{"formula": "monolayer GeSe contacted by In(001)", "xc": "r²SCAN+rVV10 with HSE06 band edges", "remark": "this method failed a lab check: a barrier's change between two contacts, against spectra", "n-SBH [eV]": 0.741, "p-SBH [eV]": 1.13}
{"formula": "GaN channel with an a-Ta0.9Zr0.1O1.49N0.64 dielectric", "xc": "dielectric-dependent PBE0", "remark": "a learned potential made the glass", "calculated energy gap of the insulator [eV]": 3.829}
{"formula": "GdSi/Si(110) interface", "xc": "r²SCAN", "interface energy [J/m2]": 0.93}
{"formula": "Pb(111) on SrF2(111) (fluorite structure)", "xc": "r²SCAN+rVV10 with HSE06 band edges", "n-SBH [eV]": 3.48}